Computed values

Calculations on orthorhombic AlLu2Ni2 (space group Immm, No. 71) (relaxed using the r2SCAN functional, a the shortest axis and c the longest) with DFT-HSE06 yield an areal ballistic conductance for transport normal to the (001) plane of 0.510 ×10¹⁵ S/m², an areal ballistic conductance for transport normal to the (100) plane of 0.658 ×10¹⁵ S/m², an areal ballistic conductance for transport normal to the (010) plane of 0.328 ×10¹⁵ S/m², an areal ballistic conductance for transport normal to the (110) plane of 0.579 ×10¹⁵ S/m², an areal ballistic conductance for transport normal to the (101) plane of 0.674 ×10¹⁵ S/m² and an areal ballistic conductance for transport normal to the (011) plane of 0.392 ×10¹⁵ S/m².